DFT results

Formula & Symmetry & Method & Result \\
\hline
Ba$_4$O$_3$(O$_2$) & I4mm & DFT-r2SCAN & largest coupling of a longitudinal thickness vibration 12.3 %; largest longitudinal piezoelectric strain coefficient 19.5 pC/N; largest longitudinal piezoelectric stress coefficient 1.37 C/m²; largest transverse coefficient e31,f of a clamped film 0.60 C/m²; largest longitudinal piezoelectric voltage coefficient 105.9 mV m/N; largest harvesting figure e31,f²/ε 2.0 GPa \\
PbBi$_2$O$_3$(TeO$_3$) & Cmc2$_1$ & DFT-r2SCAN & largest coupling of a longitudinal thickness vibration 3.4 %; largest longitudinal piezoelectric strain coefficient 30.5 pC/N; largest longitudinal piezoelectric stress coefficient 1.10 C/m²; largest transverse coefficient e31,f of a clamped film 2.29 C/m²; largest longitudinal piezoelectric voltage coefficient 67.0 mV m/N; largest harvesting figure e31,f²/ε 12.4 GPa \\
NaLi$_2$Cl$_3$ & Cmc2$_1$ & DFT-r2SCAN & largest coupling of a longitudinal thickness vibration 32.5 %; largest longitudinal piezoelectric stress coefficient 0.68 C/m² \\
CsClO3 & R3m & DFT-r2SCAN & largest coupling of a longitudinal thickness vibration 1.5 %; largest longitudinal piezoelectric strain coefficient 6.3 pC/N; largest longitudinal piezoelectric stress coefficient 0.14 C/m²; largest transverse coefficient e31,f of a clamped film 0.07 C/m²; largest longitudinal piezoelectric voltage coefficient 133.0 mV m/N; largest harvesting figure e31,f²/ε 0.1 GPa \\
sodium tetrachloroberyllate (Na$_2$BeCl$_4$) & Pna2$_1$ & DFT-r2SCAN & largest coupling of a longitudinal thickness vibration 17.9 %; largest longitudinal piezoelectric stress coefficient 0.66 C/m²; largest transverse coefficient e31,f of a clamped film 0.59 C/m²; largest harvesting figure e31,f²/ε 3.2 GPa; largest coupling of a shear thickness vibration 20.9 % \\
K2ZnGeS4 & I-4 & DFT-r2SCAN & largest coupling of a longitudinal thickness vibration 6.1 %; largest longitudinal piezoelectric stress coefficient 0.52 C/m²; largest transverse coefficient e31,f of a clamped film 1.39 C/m²; largest harvesting figure e31,f²/ε 17.5 GPa; hydrostatic piezoelectric coefficient 0.0 pC/N \\
SrAlSiN3 & Cc & DFT-r2SCAN & largest coupling of a longitudinal thickness vibration 1.4 %; largest longitudinal piezoelectric strain coefficient 3.7 pC/N; largest longitudinal piezoelectric stress coefficient 0.65 C/m²; largest transverse coefficient e31,f of a clamped film 0.77 C/m²; largest longitudinal piezoelectric voltage coefficient 33.9 mV m/N; largest harvesting figure e31,f²/ε 5.5 GPa \\
KBH4 & F-43m & DFT-r2SCAN & largest coupling of a longitudinal thickness vibration 4.7 %; largest longitudinal piezoelectric strain coefficient 14.7 pC/N; largest longitudinal piezoelectric stress coefficient 0.18 C/m²; largest transverse coefficient e31,f of a clamped film 0.16 C/m²; largest longitudinal piezoelectric voltage coefficient 402.0 mV m/N; largest harvesting figure e31,f²/ε 0.8 GPa \\
strontium bromide (SrBr$_2$) & Pmn2$_1$ & DFT-r2SCAN & largest coupling of a longitudinal thickness vibration 1.2 %; largest longitudinal piezoelectric strain coefficient 4.6 pC/N; largest longitudinal piezoelectric stress coefficient 0.19 C/m²; largest transverse coefficient e31,f of a clamped film 0.17 C/m²; largest longitudinal piezoelectric voltage coefficient 72.5 mV m/N; largest harvesting figure e31,f²/ε 0.4 GPa \\
cesium lead fluoride (CsPbF$_3$) & R3c & DFT-r2SCAN & largest coupling of a longitudinal thickness vibration 12.5 %; largest longitudinal piezoelectric stress coefficient 0.89 C/m²; largest transverse coefficient e31,f of a clamped film 1.06 C/m²; largest harvesting figure e31,f²/ε 7.8 GPa; hydrostatic piezoelectric coefficient 9.3 pC/N; least principal strain coefficient in a field along the polar axis -9.4 pC/N \\
La$_3$O$_3$(BO$_3$) & Cmc2$_1$ & DFT-r2SCAN & largest coupling of a longitudinal thickness vibration 0.3 %; largest longitudinal piezoelectric strain coefficient 3.6 pC/N; largest longitudinal piezoelectric stress coefficient 0.30 C/m²; largest transverse coefficient e31,f of a clamped film 0.32 C/m²; largest longitudinal piezoelectric voltage coefficient 19.2 mV m/N; largest harvesting figure e31,f²/ε 0.6 GPa \\
NaNbWO$_6$ & R3 & DFT-r2SCAN & largest coupling of a longitudinal thickness vibration 54.4 %; largest longitudinal piezoelectric stress coefficient 6.88 C/m²; hydrostatic piezoelectric coefficient 13.1 pC/N; least principal strain coefficient in a field along the polar axis 0.5 pC/N; largest coupling of a shear thickness vibration 90.9 % \\
NaBa$_3$Cl$_7$ & P6$_3$ & r2SCAN+rVV10 & largest coupling of a longitudinal thickness vibration 0.3 %; largest longitudinal piezoelectric strain coefficient 8.2 pC/N; largest longitudinal piezoelectric stress coefficient 0.10 C/m²; largest transverse coefficient e31,f of a clamped film 0.18 C/m²; largest longitudinal piezoelectric voltage coefficient 107.4 mV m/N; largest harvesting figure e31,f²/ε 0.4 GPa \\
TaO(PO4) & Imm2 & DFT-r2SCAN & largest coupling of a longitudinal thickness vibration 39.9 %; largest longitudinal piezoelectric strain coefficient 32.2 pC/N; largest longitudinal piezoelectric stress coefficient 5.41 C/m²; largest transverse coefficient e31,f of a clamped film 4.56 C/m²; largest longitudinal piezoelectric voltage coefficient 85.3 mV m/N; largest harvesting figure e31,f²/ε 66.8 GPa \\
rhombohedral potassium niobate & R3m & DFT-r2SCAN & largest coupling of a longitudinal thickness vibration 56.2 %; largest longitudinal piezoelectric stress coefficient 7.37 C/m²; largest transverse coefficient e31,f of a clamped film 14.80 C/m²; largest harvesting figure e31,f²/ε 135.6 GPa; hydrostatic piezoelectric coefficient 21.5 pC/N; least principal strain coefficient in a field along the polar axis 5.3 pC/N \\
sodium hydroxide (NaOH) & R3m & DFT-r2SCAN & largest coupling of a longitudinal thickness vibration 36.5 %; largest longitudinal piezoelectric strain coefficient 42.6 pC/N; largest longitudinal piezoelectric stress coefficient 0.84 C/m²; largest longitudinal piezoelectric voltage coefficient 447.0 mV m/N; hydrostatic piezoelectric coefficient 30.4 pC/N; largest piezoelectric shear coefficient 84.9 pC/N \\
Na$_6$CdTe$_4$ & P6$_3$mc & r2SCAN+rVV10 & largest coupling of a longitudinal thickness vibration 4.9 %; largest longitudinal piezoelectric strain coefficient 21.9 pC/N; largest longitudinal piezoelectric stress coefficient 0.34 C/m²; largest transverse coefficient e31,f of a clamped film 0.33 C/m²; largest longitudinal piezoelectric voltage coefficient 218.7 mV m/N; largest harvesting figure e31,f²/ε 1.1 GPa \\
Sm$_3$AuSnS$_7$ & P6$_3$ & DFT-r2SCAN & largest coupling of a longitudinal thickness vibration 19.3 %; largest longitudinal piezoelectric strain coefficient 56.1 pC/N; largest longitudinal piezoelectric stress coefficient 1.47 C/m²; largest transverse coefficient e31,f of a clamped film 1.44 C/m²; largest longitudinal piezoelectric voltage coefficient 237.0 mV m/N; largest harvesting figure e31,f²/ε 11.1 GPa \\
K$_3$TaO$_4$ & Pmn2$_1$ & DFT-r2SCAN & largest coupling of a longitudinal thickness vibration 16.0 %; largest longitudinal piezoelectric strain coefficient 43.7 pC/N; largest longitudinal piezoelectric stress coefficient 0.54 C/m²; largest transverse coefficient e31,f of a clamped film 0.66 C/m²; largest longitudinal piezoelectric voltage coefficient 557.3 mV m/N; largest harvesting figure e31,f²/ε 7.9 GPa \\
H2O & Cmc21 & DFT-r2SCAN & largest coupling of a longitudinal thickness vibration 12.7 %; largest longitudinal piezoelectric strain coefficient 11.7 pC/N; largest longitudinal piezoelectric stress coefficient 0.29 C/m²; largest transverse coefficient e31,f of a clamped film 0.06 C/m²; largest longitudinal piezoelectric voltage coefficient 389.8 mV m/N; largest harvesting figure e31,f²/ε 0.1 GPa \\
strontium oxide (SrO) & P$\bar{6}$m2 & DFT-r2SCAN & largest coupling of a longitudinal thickness vibration 0.0 %; largest longitudinal piezoelectric strain coefficient 0.2 pC/N; largest longitudinal piezoelectric stress coefficient 0.02 C/m²; largest longitudinal piezoelectric voltage coefficient 1.6 mV m/N; hydrostatic piezoelectric coefficient 0.0 pC/N; largest piezoelectric shear coefficient 0.3 pC/N \\
boron oxide (B$_2$O$_3$) & R3 & DFT-r2SCAN & largest coupling of a longitudinal thickness vibration 0.1 %; largest longitudinal piezoelectric stress coefficient 0.03 C/m²; largest transverse coefficient e31,f of a clamped film 0.04 C/m²; largest harvesting figure e31,f²/ε 0.0 GPa; hydrostatic piezoelectric coefficient 1.6 pC/N; least principal strain coefficient in a field along the polar axis -0.2 pC/N \\
Li2CO3 & Cmc21 & DFT-r2SCAN & largest coupling of a longitudinal thickness vibration 4.9 %; largest longitudinal piezoelectric strain coefficient 5.7 pC/N; largest longitudinal piezoelectric stress coefficient 0.46 C/m²; largest longitudinal piezoelectric voltage coefficient 111.7 mV m/N; hydrostatic piezoelectric coefficient 6.0 pC/N; largest piezoelectric shear coefficient 12.3 pC/N \\
InOOH-type scandium oxyhydroxide & - & DFT-r2SCAN & largest coupling of a longitudinal thickness vibration 4.2 %; largest longitudinal piezoelectric strain coefficient 4.7 pC/N; largest longitudinal piezoelectric stress coefficient 1.17 C/m²; largest transverse coefficient e31,f of a clamped film 0.45 C/m²; largest longitudinal piezoelectric voltage coefficient 35.1 mV m/N; largest harvesting figure e31,f²/ε 1.5 GPa \\